Mg9Si5 in P6_3/m, #176, Ni_Mg (11-fold site), site fraction 1/18; LDA; near-Fermi-level density of states (DOS, window half-width ≈ 0.4 eV) 0.257 states/eV per atom
Ag3Au2Y3 in P31m, #157, neutral C_i, calculated in a cell of 24 atoms; mBEEF; near-Fermi-level density of states (DOS, window half-width ≈ 0.4 eV) 0.521 states/eV per atom
Bi4InSe7 in P-3m1, #164, neutral Va_Bi (site 2 of 2), calculated in a cell of 36 atoms; optPBE-vdW (remark: doubtful: the average over energy may be far from the value at the Fermi level itself, and can even change the other way); near-Fermi-level density of states (DOS, window half-width ≈ 0.4 eV) 0.437 states/eV per atom
CoBaSi2 in Pmmn, #59; HSE06; near-Fermi-level density of states (DOS, window half-width ≈ 0.4 eV) 0.414 states/eV per atom
WC-type zirconium monotelluride, Cl_Te, site fraction 1/18; HSE06; near-Fermi-level density of states (DOS, window half-width ≈ 0.4 eV) 0.275 states/eV per atom
Co4SrO8 in R-3m, #166, neutral Va_Co (site 2 of 2), calculated in a cell of 26 atoms; AM05; near-Fermi-level density of states (DOS, window half-width ≈ 0.4 eV) 0.755 states/eV per atom; spin polarisation in the vicinity of the Fermi level -50.52 %; cell spin magnetic moment 6.965 μ_B; max. atomic spin moment ms 0.799 μ_B
Zn2Pt9Hf in P4/mmm, #123, neutral Va_Pt (site 4 of 4), calculated in a cell of 24 atoms; PBEsol; near-Fermi-level density of states (DOS, window half-width ≈ 0.4 eV) 0.677 states/eV per atom
VMo3Se8 in P-6m2, #187, Cr_Mo (site 2 of 2), site fraction 1/9; LDA; near-Fermi-level density of states (DOS, window half-width ≈ 0.4 eV) 0.205 states/eV per atom; spin polarisation in the vicinity of the Fermi level -9.21 %; cell spin magnetic moment 2.393 μ_B; max. atomic spin moment ms 0.963 μ_B
NiHfP2 in P4/nmm; OFR2 (remark: doubtful: the average over energy may be far from the value at the Fermi level itself, and can even change the other way); near-Fermi-level density of states (DOS, window half-width ≈ 0.4 eV) 0.513 states/eV per atom
AgCa2 in I4/mcm, #140, neutral Va_Ca, calculated in a cell of 24 atoms; r2SCAN; near-Fermi-level density of states (DOS, window half-width ≈ 0.4 eV) 0.717 states/eV per atom
NiGeP3 in Cc, neutral B interstitial, 30-atom cell; PBEsol; near-Fermi-level density of states (DOS, window half-width ≈ 0.4 eV) 0.319 states/eV per atom
Ta3Ti5C4 in Cm, #8; r2SCAN+SOC; near-Fermi-level density of states (DOS, window half-width ≈ 0.4 eV) 0.583 states/eV per atom
Ti2WSi2C5 in R3m, #160, N_C (site 5 of 5), with 20% nitrogen; PBEsol; near-Fermi-level density of states (DOS, window half-width ≈ 0.4 eV) 0.251 states/eV per atom
Co4Mg2As3P in Amm2, #38; PBEsol+SOC; near-Fermi-level density of states (DOS, window half-width ≈ 0.4 eV) 0.588 states/eV per atom; max. atomic spin moment ms 0.448 μ_B; maximum absolute site-resolved orbital moment m_orb 0.029 μ_B; energy of mixing ΔE_mix (reference states: MgCo2P2 and MgCo2As2, both in space group I4/mmm) 8.069 meV/atom
Al2FeNiLa in P4/nmm, #129; MGGAC; near-Fermi-level density of states (DOS, window half-width ≈ 0.4 eV) 0.799 states/eV per atom; spin polarisation in the vicinity of the Fermi level -11.70 %; max. atomic spin moment ms 2.523 μ_B
Sc4TiN5 in I4/mmm, neutral Sc vacancy (site 2 of 2), 50-atom cell; PBEsol; near-Fermi-level density of states (DOS, window half-width ≈ 0.4 eV) 0.097 states/eV per atom
Pd6S in P-31c, #163, Pt_Pd, site fraction 1/36; r2SCAN; near-Fermi-level density of states (DOS, window half-width ≈ 0.4 eV) 0.590 states/eV per atom
InTi3N in Cmmm, #65, neutral Va_N, calculated in a cell of 30 atoms; r2SCAN; near-Fermi-level density of states (DOS, window half-width ≈ 0.4 eV) 0.724 states/eV per atom
RhMnNb6 in Pm-3, #200; PBEsol; near-Fermi-level density of states (DOS, window half-width ≈ 0.4 eV) 0.924 states/eV per atom
Ga2S2Se in C2/m, #12; rMS-RPBEl; near-Fermi-level density of states (DOS, window half-width ≈ 0.4 eV) 0.190 states/eV per atom
tantalum diselenide (TaSe2) in P-6m2, #187; HSE06+D3(BJ); near-Fermi-level density of states (DOS, window half-width ≈ 0.4 eV) 0.549 states/eV per atom
GaZnTiZr in I-4m2, #119, Nb_Zr, site fraction 1/8; HSE06; near-Fermi-level density of states (DOS, window half-width ≈ 0.4 eV) 0.570 states/eV per atom
Nb4Ta3N7 in I4/mmm, #139, Bi_Nb (site 1 of 2), with 12.5% bismuth; PBEsol; near-Fermi-level density of states (DOS, window half-width ≈ 0.4 eV) 0.398 states/eV per atom
Pt9RuMg2 in P4/mmm, #123; r2SCAN+SOC; near-Fermi-level density of states (DOS, window half-width ≈ 0.4 eV) 0.882 states/eV per atom
Fe2Cr3MgO8 in R3m, #160, neutral Va_Fe (6-fold site), calculated in a cell of 28 atoms; HSE06; near-Fermi-level density of states (DOS, window half-width ≈ 0.4 eV) 0.038 states/eV per atom; spin polarisation in the vicinity of the Fermi level 100 %; cell spin magnetic moment 12 μ_B; max. atomic spin moment ms 4.138 μ_B
In2RhIr in P4/mmm, #123; r2SCAN+SOC; near-Fermi-level density of states (DOS, window half-width ≈ 0.4 eV) 0.408 states/eV per atom
FeAl5 in I4/mcm; WC; near-Fermi-level density of states (DOS, window half-width ≈ 0.4 eV) 0.608 states/eV per atom
In2Pd5Sc in I4/mmm, #139, neutral N_i, calculated in a cell of 32 atoms; PBEsol; near-Fermi-level density of states (DOS, window half-width ≈ 0.4 eV) 0.328 states/eV per atom
MgRhCo2C in Pmmm; HSE06; near-Fermi-level density of states (DOS, window half-width ≈ 0.4 eV) 0.277 states/eV per atom; spin polarisation in the vicinity of the Fermi level -3.90 %; max. atomic spin moment ms 1.810 μ_B
MoWTaTi in F-43m, #216; r2SCAN; near-Fermi-level density of states (DOS, window half-width ≈ 0.4 eV) 1.162 states/eV per atom
IrRh2Co4 in C2/m, Pd substituting for Rh, 1 in 10; HSE06; near-Fermi-level density of states (DOS, window half-width ≈ 0.4 eV) 0.395 states/eV per atom; spin polarisation in the vicinity of the Fermi level -38.48 %; cell spin magnetic moment 52.83 μ_B; max. atomic spin moment ms 2.355 μ_B
Mn3Fe3Ge2 in P-6m2, neutral B interstitial, 24-atom cell; LDA; near-Fermi-level density of states (DOS, window half-width ≈ 0.4 eV) 0.915 states/eV per atom; spin polarisation in the vicinity of the Fermi level -23.23 %; cell spin magnetic moment 43.4 μ_B; max. atomic spin moment ms 2.857 μ_B